Calculated properties

Crystal, Space group, System, Method, Result
potassium zinc beryllium fluoride KZnBe₃F₉, P6̄c2, -, r²SCAN, net magnetization 0.00 μ_B/atom
lithium scandium ruthenium germanide LiScRuGe, F4̄3m, -, r²SCAN, net magnetization 0.00 μ_B/atom
Na2ZnGeSe4, I-4, -, r2SCAN+rVV10, calculated density 4.05 g/cm3; energy relative to competing phases 20 meV/atom; E_coh per atom 3.21 eV per atom
Nd2V2O4(SeO3)4·H2O, C2/c, -, r²SCAN, static dielectric constant κ 10.1
RbCaI3, Pnma, gap: HSE06, the Bethe-Salpeter equation (on r2SCAN's bands), lowest singlet exciton binding energy from the Bethe–Salpeter equation 1.013 eV; energy of the lowest singlet exciton relative to the lowest triplet 137.1 meV
cesium rubidium palladium carbide CsRbPdC₂, P3m1, -, r2SCAN+rVV10, mean atomic volume 27.3 Å³/atom
lutetium copper antimonide LuCuSb₂, P4/nmm, -, GGA-PBEsol, coherence length ξ of the defect-free superconductor 8177 nm; λ⟨ω²⟩ 58 meV²; London penetration depth λ_L in the clean limit 42 nm; ω_ln 9.1 meV
MoCoP2, P63/mmc, -, GGA-PBEsol, theoretical bandgap energy 0.00 eV
magnesium indium telluride Mg₂In₃Te₅, Immm, -, r2SCAN+rVV10, net magnetization 0.00 μ_B/atom
calcium titanium nitride CaTiN₂, Pmmn, -, r²SCAN, ΔE_f -1.64 eV per atom
C15 NaPt₂, Fd3̄m, -, GGA-PBE, net magnetization 0.00 μ_B/atom
rhodium bismuth arsenide Rh₆Bi₂As₃, P6̄m2, -, PBE with spin-orbit coupling, PBE-calculated average band spin splitting at the Fermi energy 71 meV
scandium titanium tantalum oxide ScTiTaO₆, P4₂nm, -, r²SCAN, I_IR of the most intense line 5730 km/mol per formula unit; volume-normalised total infrared band strength 164.74 km/mol per Å³; strongest IR peak intensity normalized to the sum of all IR intensities 34 %; highest zone-centre vibrational wavenumber excluding the longitudinal-optical (LO) shift 841 1/cm
La₅B₂N₆, C2/m, -, r2SCAN+rVV10, net magnetization 0.00 μ_B/atom
bismuth indium sulfide BiInS₂, R3̄m, -, r²SCAN, net magnetization 0.00 μ_B/atom
barium indium telluride BaIn₂Te₄, I422, -, HSE06, net magnetization 0.00 μ_B/atom
ordered CdSn₀.₅Si₀.₅P₂, I4̄, -, G0W0@r2SCAN (with r2SCAN's spin-orbit coupling added), theoretical lowest direct G₀W₀ quasiparticle gap including SOC 2.03 eV; theoretical difference between the direct and fundamental band gaps (G0W0+SOC) 0.00 eV
La-Lu compound La₃Lu, I4/mmm, -, anisotropic Eliashberg theory in PBEsol, superconducting transition temperature from anisotropic Eliashberg theory 7.9 K
Ag₂GeBr₆, C2/m, -, r2SCAN+rVV10 with independent particles and r2SCAN+rVV10's gap, high-frequency dielectric constant ε_∞ in the independent-particle approximation 5.24; spread in the absorption edge across light polarizations 0.19 eV
Cd-Pb compound Cd₂Pb₃, I4/mmm, -, linear response in PBEsol, total EPC strength 1.42
Cs₂GeF₆, Fm3̄m, -, r²SCAN, ε_∞ 2.02; frequency of the softest optical mode at the Brillouin-zone center 64 1/cm; wavenumber of the highest vibrational mode at the Brillouin zone center with TO–LO splitting 618 1/cm
rock-salt CaTe, -, -, r²SCAN, "theoretical smallest direct band-gap energy E_g,dir 3.06 eV"
CsAg2AuS2, C2/m, -, r2SCAN+rVV10, ΔE_f -0.51 eV per atom
rubidium indium molybdenum oxide RbInMo₂O₈, R3̄, temperature: 300, "Boltzmann equation in PET-MAD, on a structure that the potential relaxed and DFT didn't", "proportion of lattice thermal conductivity due to interband phonon tunnelling at 300 K (Boltzmann transport, machine-learned interatomic potential) 27 %; fractional four-phonon scattering rate Γ_4/Γ_tot of heat-carrying phonons at 300 K from the Boltzmann transport equation (BTE) using an ML interatomic potential 21 %; phonon MFP at 50% of cumulative κ_L at 300 K from the Boltzmann transport equation with an MLIP 3.6 nm"